monoclinic La7YO12(11-1) surface (space group C2/c, monoclinic) / DFT (r2SCAN) / surface energy γ: 0.8 J m-2
In3AlO6 (space group Pnma), (120) surface / DFT (r2SCAN) / surface energy γ: 1.3 J m-2